Computed values

Task: estimate the HSE06-D3(BJ)//r²SCAN+rVV10 result for the reaction B2H6(g) → BH3* + BH3(g) (dissociative adsorption; one BH3 stays on the Si atom) at the two atoms of one dimer (bare Si and bare Ge) on otherwise H-covered Si(001) with a (2×1) reconstruction (2.36 nm² supercell) (remark: not checked against measurements).
Answer: E_ads of the unreacted molecule (negative = bound) -0.42 eV, reaction energy with both reactants and products at infinite separation 0.73 eV and reaction energy at the most stable site found, from separated reactants to separated products 0.19 eV

Q: What does RPBE//r²SCAN+rVV10 give for the reaction SiCl4(g) → SiCl3* + Cl* (dissociative adsorption) at two neighbouring atoms of a step's edge (bare Si and bare Si) on otherwise H-covered Si(001)-2×1 with unrebonded SB steps (4.73 nm² cell) (remark: not checked against measurements)?
A: The E_ads of the unreacted molecule (negative = bound) is 0.25 eV and the reaction energy relative to the separated reactants is -0.99 eV.

Q: What does r²SCAN+rVV10 give for the reaction Si-H* + HfCl4 → Si-HfCl3* + HCl (ligand exchange on a hydrogen-ended surface) on 4H-SiC(0001), with one H on each top Si atom (0.98 nm² supercell) (remark: not checked against measurements; on the hexagonally stacked one of this polytype's two terraces)?
A: The E_ads of the unreacted molecule (negative = bound) is -0.32 eV, the reaction energy with both reactants and products at infinite separation is 2.22 eV, the energy of reaction from isolated reactants to adsorbed products, before any product desorbs is 2.02 eV and the desorption energy of the gas-phase product is 0.20 eV.

Q: What does r²SCAN+rVV10 give for the reaction O-SiMe(OMe)2* + H2O → O-SiMe(OH)(OMe)* + MeOH (co-reactant's ligand exchange; following O-H* + SiMe(OMe)3 → O-SiMe(OMe)2* + MeOH; the grafted Si is bonded to one O of the surface) on amorphous SiO2 with 4.1 OH/nm² (1.45 nm² supercell) (remark: not checked against measurements; one patch of a glass that a learned potential made)?
A: The E_ads of the unreacted molecule (negative = bound) is -0.55 eV, the reaction energy with both reactants and products at infinite separation is 0.19 eV, the reaction energy at the most stable site found, from separated reactants to separated products is -0.08 eV, the energy of reaction from isolated reactants to adsorbed products, before any product desorbs is -0.27 eV and the desorption energy of the gas-phase product is 0.46 eV.

Task: estimate the rev-vdW-DF2//r²SCAN+rVV10 result for the reaction SiH3CH3(g) → SiH2CH3* + H* (dissociative adsorption) at the two atoms of one dimer (bare Ge and bare Ge) on 2×1-reconstructed clean Ge(001) surface at +1.5% biaxial in-plane strain (2.64 nm² supercell) (remark: not checked against measurements).
Answer: E_ads of the unreacted molecule (negative = bound) -0.40 eV and reaction energy relative to the separated reactants -1.24 eV

Q: What does RPBE//r²SCAN+rVV10 give for the etch step (*N)2(*NH)SiF + FNO(g) → (*N)2SiF2 + *NH(NO) (FNO breaking the Si-N back bond (to *NH)) on Si3N4(0001) (β phase) covered by NH2 at 6.0 per nm² and NH at 6.0 per nm² (1.50 nm² supercell) (remark: not checked against measurements)?
A: The adsorption energy E_ads prior to reaction, with negative values for exothermic adsorption is 0.17 eV and the reaction energy from the separated reactants to the product is 1.85 eV.

Q: What does RPBE//r²SCAN+rVV10 give for the reaction O-H* + Hf(OMe)4 → O-Hf(OMe)3* + MeOH (first ligand exchange) on hydroxylated α-Al2O3(0001) surface (15.3 bridging OH nm⁻²) (1.37 nm² supercell) (remark: not checked against measurements)?
A: The E_ads of the unreacted molecule (negative = bound) is 0.29 eV, the reaction energy with both reactants and products at infinite separation is -0.14 eV, the reaction energy at the most stable site found, from separated reactants to separated products is -0.16 eV, the energy of reaction from isolated reactants to adsorbed products, before any product desorbs is -0.03 eV and the desorption energy of the gas-phase product is -0.11 eV.

Task: estimate the r²SCAN+rVV10 result for the reaction B2H6(g) → BH3* + BH3(g) (dissociative adsorption) at the two atoms of one dimer (bare Ge and bare Ge) on otherwise H-covered Si0.75Ge0.25(001)-2×1, strained to the lattice of Si (−1.0%) (2.36 nm² cell) (remark: not checked against measurements; one random arrangement of the alloy).
Answer: E_ads of the unreacted molecule (negative = bound) -0.30 eV and reaction energy with both reactants and products at infinite separation 0.52 eV